Calculated properties

At the RPBE//rev-vdW-DF2 level, CCHCH2CCCHCHC* dissociation to CCHCHCCCH2CC* + H* at the (211) surface of iridium shows a barrier height from the adsorbed reactant to the transition state of 0.39 eV.